Simulation summary

ZB InP, (110) surface, thickness t = 10.4 Å / PET-OMat-S+D3(BJ) (machine-learned potential) / surface energy per unit area: 0.81 J/m^2 [experimental value: surface energy = 0.86 J/m² ((110) face, fracture surface energy)]
Al3Pt4Sc in R-3m, No. 166, Pt_Sc[0] center, 32-atom cell, chemical potentials of the pure elements / optB88-vdW (remark: doubtful: it includes the strain energy of another functional's geometry) / defect formation energy: 2.12 eV
Sn2Au3Sb in C2/c, No. 15 / r²SCAN+D3(BJ)-ATM / density of states within about 0.4 eV of the Fermi energy: 0.371 states/eV per atom
CuRh2Si in P4/mmm, No. 123, He_i[0] center, simulation box of 32 atoms / r²SCAN+SOC / density of states within about 0.4 eV of the Fermi energy: 0.371 states/eV per atom
BiRuPb2O6, (001) film, around 8 Å in thickness, indices relative to the ordered structure's axes / HSE (remark: not the ground state; doubtful) / conduction band minimum below the vacuum level: 3.60 eV
AlZnAu2La, (100) film, thickness: approx. 8 Å / SOGGA / work function φ: 3.69 eV
AlGa4P2As3 in Imm2, No. 44, Bi_As center (site 2 of 3), sublattice concentration 1/15 / HSE / computed largest energy gap near the Fermi level: 1.788 eV / computed E_LUMO − E_HOMO: 1.788 eV
Bi2ZnO6 in P-31m, No. 162, (11-20) surface, thickness t = 10.9 Å / SevenNet-0 (machine-learned potential) / surface energy per unit area: 0.65 J/m^2